DFT results

With HSE06-D3(BJ)//r2SCAN+rVV10 with a ωB97M-V cluster correction, we obtain for the etch step (*O)3SiF + PF5(g) → (*O)2SiF2 + *OPF4 (PF5 breaking the Si-O back bond) on a-SiO2 surface with OH coverage of 4.1 nm⁻² (central Si with r(Si–F) = 1.56 Å and r(Si–O) = 1.61, 1.62, 1.63 Å before reaction, scissile bond 1.61 Å, A_cell = 1.45 nm²) (remark: r2SCAN+rVV10 missed its lab check on barriers; one patch of a glass that a learned potential made; one site of one small amorphous model; the surface is metastable, as it has a lower form) an activation barrier (from the adsorbed state) of 1.29 eV, a transition-state energy (relative to the separated reactants) of 0.59 eV, a reverse barrier of 0.74 eV and an overall barrier (largest rise from any state to a later one) of 1.29 eV.
With HSE06-D3(BJ)//r2SCAN+rVV10 with a CCSD(T) cluster correction, we obtain for the etch step (*Si)(*SiH)2SiH + H2O(g) + H2O(g) → (*Si)(*SiH)2Si(OH) + H2(g) + H2O(g) (H2O replacing H, with a second H2O as the proton's relay) on H/Si(110) at a coverage of one H on every top-layer Si atom (periodic slab with a lateral area of 1.25 nm²) (remark: r2SCAN+rVV10 missed its lab check on barriers) an activation barrier (from the adsorbed state) of 1.77 eV, a transition-state energy (relative to the separated reactants) of 1.31 eV and a reverse barrier (from the adsorbed products) of 2.13 eV.